Simulation summary

Formula	Symmetry	System	Functional	Remark	Result	measured
hexagonal Hf4AlC2Se	P-6m2	-	PBEsol	-	average volume per atom 15.9 Å³/atom	-
orthorhombic BaAg2VS4	I222	-	HSE06	-	average volume per atom 24.0 Å³/atom	-
orthorhombic TaNb3Pt	Cmmm	-	PET-MAD-S 1.6 (machine-learned potential)	-	bulk modulus B_0 154 GPa	-
MgTe	F-43m	-3% biaxial strain in the (111) plane	r2SCAN	-	unit cell dimension a 6.385 angstrom; calculated density 3.883 g/cm^3; mean NN distance 2.759 angstrom; d_min(Te–first shell) 2.759 angstrom; longest Te–X distance (X = first-shell neighbor) 2.787 angstrom; strain perpendicular to the (111) plane 2.344 %	unstrained MgTe (wurtzite, P63mc): density 3.85 g/cm³; unstrained MgTe (zincblende, F-43m): a = 6.42 Å
orthorhombic Zn2TiO4	Pbam	-	DSH	-	calculated energy band gap 4.92 eV	Zn2TiO4 (cubic inverse spinel, Fd-3m): optical gap 3.56 eV (direct Tauc plot, phase assigned within multiphase powder, diffuse reflectance Tauc plot)
orthorhombic Li2BaSnTe2Se2	Fmm2	at the lattice parameters of Li2SrSnTe2Se2	PBEsol	-	mean NN distance 2.708 angstrom; ⟨d⟩ from the Ba site to its 8 NNs 3.375 angstrom	-
tetragonal TaAu2Cu	P4mm	-	PBEsol	doubtful	average v_F 4.792 10⁵ m/s	-
tetragonal NaLiAg2HfS4	P-42m	(001) in-plane biaxial strain of +1%	r2SCAN	-	strain perpendicular to the (001) plane -0.581 %	-